compound, symmetry, theory, remark, surface energy σ [J m-2]
rhombohedral CuO3Ta (0001), "R-3, rhombohedral", r²SCAN+U+rVV10, -, 0.43
rhombohedral Al3CuSc2 (21-31), "R-3m, rhombohedral", DFT-r2SCAN, -, 1.64
hexagonal Mo2N6Nb3Sc (11-22), "P-6, hexagonal", DFT-r2SCAN, -, 2.82
tetragonal CdIn2P4Si (101), "I-42m, tetragonal", r²SCAN+rVV10, -, 1.06
cubic Cd3Sn (211), "Pm-3m, cubic", DFT-r2SCAN, -, 0.39
triclinic InIrP4Si3 (110), "P1, triclinic", DFT-r2SCAN, may be polar, 1.31
orthorhombic AlCo3Mn2 (100), "Cmmm, orthorhombic", DFT-r2SCAN, -, 2.42
tetragonal Ba2H4Pt (102), "I4/mmm, tetragonal", r²SCAN+rVV10, -, 0.61
orthorhombic AsB2P (320), "Pna21, orthorhombic", DFT-r2SCAN, -, 1.50
rhombohedral LiMo6Na3Se8 (11-20), "R-3, rhombohedral", DFT-r2SCAN, -, 0.34
cubic Ba4Ge2Te3 (110), "F-43m, cubic", r²SCAN+rVV10, perhaps lowered by a distortion, 0.49
orthorhombic Ge3RhRu2 (001), "P212121, orthorhombic", DFT-r2SCAN, -, 1.45
monoclinic Hf22MgN16O24U (021), "Pm, monoclinic", DFT-r2SCAN, -, 1.20
tetragonal BeCu2GeS4 (001), "I-42m, tetragonal", DFT-r2SCAN, -, 0.65
cubic Ge19Sr4Zn4 (111), "I-43m, cubic", DFT-r2SCAN, may be polar, 0.84
tetragonal FeTcTi2 (111), "P4/mmm, tetragonal", DFT-r2SCAN, -, 2.63